1. m-hafnium dioxide, Si_Hf–Oᵢ complex, spin-1/2 center with charge +1 and roughly C1 symmetry: HSE06 net spin magnetization summed over all Hf sites 0.00 electrons, net spin magnetization summed over all O sites 1.01 electrons, net spin magnetization summed over all Si sites -0.01 electrons